Calculated properties

ωB97M-V//r²SCAN+rVV10 run on amorphous SiO2 with 4.1 OH per nm², reaction O-H* + TaCl5 → O-TaCl4* + HCl, 1.45 nm² cell (remark: r2SCAN+rVV10 missed its lab check on barriers; a lower path may exist; one patch of a glass that a learned potential made; the saddle may be that of another motion; the slab has a lower form) finished: activation barrier (from the adsorbed state) = 0.75 eV, transition-state energy (relative to the separated reactants) = -0.50 eV
r²SCAN+rVV10 run on Si(100)-(2×1), with one H on each dimer atom, etch step (*Si)2(*SiH)SiF + H2O2(g) → (*Si)2SiF(OH) + *SiH(OH) (H2O2 breaking the Si-Si dimer bond), 1.18 nm² cell (remark: this method missed its lab check on barriers; a higher saddle may lie on the way; a lower path may exist; a structure isn't fully relaxed; other bonds change too) finished: activation barrier (from an intermediate) = 1.91 eV, transition-state energy (relative to the separated reactants) = 0.77 eV, reverse barrier (from an intermediate) = 6.55 eV